First-principles data

Task: estimate the r2SCAN on HSE06 geometries result for a Ga-on-Hf substitution adjacent to a Ta-on-Hf substitution in ordered Hf$_{0.5}$Zr$_{0.5}$O$_2$ (space group Pc, #7) (polar orthorhombic phase, Hf and Zr in alternate (001) planes, charge -1, spin 1/2, about C1 symmetry, nucleus: Zr with 7 O at 2.08 to 2.29 Å, 3.39 Å from the atom with the most spin) (remark: not checked against measurements).
Answer: quadrupole coupling eQVzz/h of ⁹¹Zr 27.6 MHz

Q: What does r2SCAN on HSE06 geometries give for a S-on-O substitution in monoclinic ZrO$_2$ (charge -1, spin 1/2, on the O site with 3 Zr at a mean 2.09 Å, about C1 symmetry, nucleus: Zr with 7 O at 2.06 to 2.30 Å, 5.63 Å from the atom with the most spin) (remark: not checked against measurements)?
A: The quadrupole coupling eQVzz/h of ⁹¹Zr is -24.8 MHz.